{"formula": "adsorbed SiClI2 on the Si-terminated (011) facet of PtSi (axes chosen so that b < a < c)", "xc": "rev-vdW-DF2", "remark": "a bond is so stretched that an adsorbate may be little more than its pieces", "minimum bond length from adsorbed-species chlorine to surface silicon [Å]": 2.16, "minimum bond length from adsorbed-species silicon to surface platinum [Å]": 2.40, "minimum bond length from adsorbed-species iodine to surface silicon [Å]": 2.53, "internal Cl-Si bond length of the adsorbate [Å]": 2.71, "internal Si-I bond length of the adsorbate [Å]": 2.92}
{"formula": "adsorbed Cl atom on the Si-terminated tetragonal MoSi2(112) surface precovered with 7.3 Si atoms/nm²", "case": "1.24 nm² cell", "xc": "rev-vdW-DF2", "remark": "the surface itself rearranges; the layer rearranges into a lower form than its reference; the search may have missed a lower arrangement of the layer", "minimum bond length from adsorbed-species chlorine to surface silicon [Å]": 2.12}
{"formula": "atomic Cl adsorbed on Si(111), with one Cl on each top Si atom", "case": "coverage 0.87 per nm²", "xc": "r²SCAN+rVV10", "remark": "a bond of the surface opens", "min. d(Cl–Si), adsorbate Cl to surface Si [Å]": 2.07}